Simulation summary

Task: estimate the LDA result for rhombohedral Cl<sub>12</sub>Cs<sub>4</sub>HfSn (space group R-3m) (+1.5% biaxial strain in the (10-10) plane).
Answer: energy relative to the unstrained cell 1.493 meV/atom and mean in-plane stress, positive in tension 0.541 GPa

Q: What does PET-MAD-S 1.6+D3(BJ) (machine-learned potential) give for orthorhombic O<sub>8</sub>Si<sub>3</sub>Zr (space group Fmm2) (-3% uniaxial strain along [001])?
A: The energy relative to the unstrained cell is 3.247 meV/atom and the uniaxial stress, positive in tension is -1.659 GPa.

Task: estimate the PBE result for α-GeTe (space group R3m) (+2% biaxial strain in the (0001) plane).
Answer: energy relative to the unstrained cell 5.930 meV/atom and mean in-plane stress, positive in tension 1.622 GPa

Q: What does rigid-ion Morse (force field) give for MgZn4O5 (space group Cm) (-2.4% biaxial strain in the (100) plane)?
A: The energy relative to the unstrained cell is 7.245 meV/atom and the mean in-plane stress, positive in tension is -4.080 GPa.

Q: What does PBE give for AlInGa2Sb4 (space group P-4m2) (-0.5% biaxial strain in the (100) plane)?
A: The energy relative to the unstrained cell is 0.409 meV/atom and the mean in-plane stress, positive in tension is -0.414 GPa.

Q: What does PET-OMat-S (machine-learned potential) give for a 2D form of CrS<sub>8</sub>Sn<sub>2</sub>W (+3% biaxial strain in its plane)?
A: The energy relative to the unstrained cell is 7.608 meV/atom and the mean in-plane stress, positive in tension is 1.484 N/m.

Q: What does PET-OMat-S (machine-learned potential) give for In4GaP2Sb3 (space group R3m) (+2.4% uniaxial strain along [0001], other dimensions held)?
A: The energy relative to the unstrained cell is 4.638 meV/atom and the uniaxial stress, positive in tension is 1.979 GPa.

Q: What does RPBE give for AlSb (+1.5% biaxial strain in the (111) plane)?
A: The energy relative to the unstrained cell is 4.530 meV/atom and the mean in-plane stress, positive in tension is 1.531 GPa.

Q: What does AM05 give for WZ AsGa (+2.4% uniaxial strain along [0001])?
A: The energy relative to the unstrained cell is 5.572 meV/atom and the uniaxial stress, positive in tension is 3.145 GPa.

Task: estimate the MACE-MPA-0 (machine-learned potential) result for TaNbN2 (space group P-6m2) (+2.4% uniaxial strain along [1-100]).
Answer: energy relative to the unstrained cell 10.33 meV/atom and uniaxial stress, positive in tension 12.69 GPa

Task: estimate the SevenNet-0+D3(BJ) (machine-learned potential) result for monoclinic OSb<sub>4</sub>Se<sub>4</sub>Te (space group Cm) (-1.5% biaxial strain in the (100) plane, other dimensions held).
Answer: energy relative to the unstrained cell 2.901 meV/atom and mean in-plane stress, positive in tension -1.186 GPa

Q: What does PET-OMAD-S (machine-learned potential) give for cubic AsZr (space group Fm-3m) (+1.5% biaxial strain in the (001) plane, other dimensions held)?
A: The energy relative to the unstrained cell is 8.633 meV/atom and the mean in-plane stress, positive in tension is 4.459 GPa.

Task: estimate the r2SCAN result for β-N<sub>4</sub>Sn<sub>3</sub> (+1.5% uniaxial strain along [0001]).
Answer: energy relative to the unstrained cell 2.730 meV/atom and uniaxial stress, positive in tension 3.408 GPa

Task: estimate the MACE-MPA-0 (machine-learned potential) result for tetragonal Bi<sub>2</sub>MnSr (space group I-4m2) (+2.25% uniaxial strain along [110]).
Answer: energy relative to the unstrained cell 2.126 meV/atom and uniaxial stress, positive in tension 0.978 GPa

Task: estimate the r2SCAN result for a sheet of WSeTe (+2.4% biaxial strain in its plane).
Answer: energy relative to the unstrained cell 15.52 meV/atom and mean in-plane stress, positive in tension 2.908 N/m

Task: estimate the PET-MAD-S 1.6 (machine-learned potential) result for monoclinic CuO<sub>2</sub>Rb<sub>3</sub> (space group P2<sub>1</sub>/c) (+6.75% shear strain between [100] and [010]).
Answer: energy relative to the unstrained cell 4.034 meV/atom and shear stress 0.802 GPa